Simulation summary

Task: estimate the PBE result for BiNa2SbO6 (R3, rhombohedral) (+0.5% biaxial strain in the (0001) plane).
Answer: CBM effective mass 0.42 m_e

Task: estimate the PBE result for strontium magnesium fluoride (SrMgF4) (Cmc21, orthorhombic) (-1% biaxial strain in the (001) plane).
Answer: CBM effective mass 0.54 m_e

Q: What does PBEsol give for silica (SiO2) (Cmcm, orthorhombic)?
A: The CBM effective mass is 0.62 m_e.
Measurements on SiO2 (amorphous) find an electron mass of 0.5 m_e (film, tunnelling effective mass, thermally grown thin oxide, Fowler-Nordheim tunnelling).

Task: estimate the LDA result for scandium phosphate (ScPO4) (I-4, tetragonal).
Answer: CBM effective mass 0.68 m_e

Task: estimate the PBE result for Cs2LaLuS4 (C2/m) (remark: doubtful).
Answer: CBM effective mass 0.54 m_e

Q: What does PBEsol give for AlGaInN3 (Cc, monoclinic)?
A: The CBM effective mass is 0.16 m_e.

Q: What does AM05 give for Hf2CaSrO6 (Fm-3m, cubic) (on the lattice of SrCaTi2O6)?
A: The CBM effective mass is 0.41 m_e.

Task: estimate the GLLB-SC result for AlBN2 (P3m1, trigonal) (+1.5% biaxial strain in the (0001) plane) (remark: doubtful).
Answer: CBM effective mass 1.12 m_e

Q: What does r2SCAN give for FeAsS (P21/c) (-2.25% biaxial strain in the (001) plane)?
A: The CBM effective mass is 2.01 m_e.

Q: What does rVV10 give for Lu2Ge2O5 (P-3m1)?
A: The CBM effective mass is 0.35 m_e.

Q: What does PBEsol give for BAl5N5P (P3m1) (+0.8% uniaxial strain along [0001]) (remark: doubtful)?
A: The CBM effective mass is 0.64 m_e.

Q: What does PBEsol give for Al2GaAs3 (I-4m2, tetragonal) (+2% uniaxial strain along [001])?
A: The CBM effective mass is 0.08 m_e.

Task: estimate the rev-vdW-DF2 result for Al3B5N8 (Pmm2, orthorhombic) (at 6 GPa).
Answer: CBM effective mass 0.65 m_e

Q: What does PBEsol give for NbLiS3 (R-3, rhombohedral) (+1.5% uniaxial strain along [1-100], other dimensions held) (remark: doubtful)?
A: The CBM effective mass is 0.88 m_e.

Q: What does revTPSS give for tetragonal perovskite PTO (+1% biaxial strain in the (001) plane) (remark: doubtful: the result may have an error that comes from the set-up or the analysis)?
A: The CBM effective mass is 0.78 m_e.

Task: estimate the PBEsol result for 2H-aluminum nitride (+3% uniaxial strain along [11-20], other dimensions held).
Answer: CBM effective mass 0.29 m_e

Q: What does WC give for AlGa2ScO6 (R3, rhombohedral)?
A: The CBM effective mass is 0.37 m_e.

Task: estimate the AM05 result for ZrHfSn2O6 (P4/mmm, tetragonal) (remark: doubtful).
Answer: CBM effective mass 0.25 m_e

Q: What does GLLB-SC give for Hf2SnBaO6 (Pmm2, orthorhombic) (+1.6% biaxial strain in the (001) plane) (remark: doubtful)?
A: The CBM effective mass is 0.84 m_e.

Task: estimate the LDA result for tin tetrabromide (SnBr4) (P21/c, monoclinic) (at 2 GPa).
Answer: CBM effective mass 0.40 m_e

Q: What does PBE give for SnTi2PbO6 (P4/mmm, tetragonal) (at 3 GPa) (remark: doubtful)?
A: The CBM effective mass is 0.66 m_e.

Q: What does PBEsol give for ordered Ge0.375Si0.625 (Cm, monoclinic) (+3% uniaxial strain along [100], other dimensions held) (remark: doubtful: the gap is so narrow that the bands may be inverted)?
A: The CBM effective mass is 0.25 m_e.

Q: What does PBE give for Al6PN5 (P31m, trigonal)?
A: The CBM effective mass is 0.29 m_e.

Task: estimate the PBEsol result for NbTaY2O8 (C2, monoclinic) (-1.2% biaxial strain in the (010) plane) (remark: doubtful).
Answer: CBM effective mass 2.01 m_e